Computed values

Formula; Case; Functional; Remark; Oxygen-17 quadrupolar coupling C_Q [MHz]
am-InGaZnO4; O atom (bonded to 1 In and 2 Ga at 1.88 to 2.08 Å), quenched structure 3, no defects; r²SCAN with semicore states; "such values missed their lab check; a learned potential made the glass"; 3.03